Computed values

bare (110) face of tungsten, ethanethiol adsorbed, surface cell area 1.13 nm²
functional: RPBE//r2SCAN+rVV10
remark: not checked against measurements
ΔE_ads for the molecularly adsorbed state (negative = stable): -0.89 eV

bare (0001) face of ruthenium, H2 adsorbed on a full inhibitor layer of acetic acid (bound by AcOH → C2H3O2* + ½ H2; 7.6 per nm²), surface cell area 1.57 nm²
functional: RPBE//r2SCAN+rVV10
remark: r2SCAN+rVV10 missed its lab check on layers' densities and losses; includes a rearrangement of the surface
ΔE_ads for the molecularly adsorbed state (negative = stable): 0.63 eV

amorphous TiO2 with 4.1 OH per nm², tricarbonyl(trimethylenemethane)ruthenium adsorbed on a full inhibitor layer of pyridine (bound by pyridine + H* → C5H6N*; 1.4 per nm²), less one molecule per cell,, 1.46 nm² cell
functional: HSE06-D3(BJ)//r2SCAN+rVV10
remark: not checked against measurements; one patch of a glass that a learned potential made
ΔE_ads for the molecularly adsorbed state (negative = stable): -0.78 eV

a-SiO2 slab with 4.1 surface OH per nm², tricarbonyl(cycloheptatriene)molybdenum adsorbed on a full inhibitor layer of bis(dimethylamino)dimethylsilane (bound by SiMe2(NMe2)2 + H* → SiC4H12N* + C2H7N; 2.1 per nm²), surface cell area 1.45 nm²
functional: r2SCAN+rVV10
remark: not checked against measurements; one patch of a glass that a learned potential made; the slab has a lower form
ΔE_ads for the molecularly adsorbed state (negative = stable): -0.84 eV

bare TiN(100), tricarbonyl(cycloheptatriene)molybdenum adsorbed on a full inhibitor layer of butanethiol (bound by BuSH → C4H9S* + ½ H2; 5.6 per nm²), less one molecule per cell,, 1.78 nm² cell
functional: r2SCAN+rVV10
remark: not checked against measurements; the reference layer relaxed to a lower form
ΔE_ads for the molecularly adsorbed state (negative = stable): -0.58 eV

amorphous Si3N4 with surface densities of 4.3 NH2 and 4.3 NH per nm², dicarbonyl(cyclopentadienyl)(ethyl)ruthenium adsorbed on a full inhibitor layer of acetic acid (bound by AcOH + NH2* → C2H3O2* + NH3; 4.3 per nm²), less one molecule per cell,, surface cell area 1.16 nm²
functional: optB88-vdW//r2SCAN+rVV10
remark: not checked against measurements; one patch of a glass that a learned potential made; the slab has a lower form
ΔE_ads for the molecularly adsorbed state (negative = stable): -1.03 eV

bare (110) face of molybdenum, MoCl5 adsorbed on a full inhibitor layer of trichloro(propyl)silane (bound by Si(nPr)Cl3 → SiC3H7* + 3 Cl*; 2.0 per nm²), surface cell area 1.54 nm²
functional: rev-vdW-DF2//r2SCAN+rVV10
remark: not checked against measurements; the inhibitors move aside, over an unknown barrier
ΔE_ads for the molecularly adsorbed state (negative = stable): -1.73 eV

4H-SiC(0001) slab with every top-layer silicon atom terminated by one OH group, bis(ethylcyclopentadienyl)ruthenium adsorbed, surface cell area 0.98 nm²
functional: r2SCAN+rVV10
remark: not checked against measurements; on the hexagonally stacked one of this polytype's two terraces
ΔE_ads for the molecularly adsorbed state (negative = stable): -0.79 eV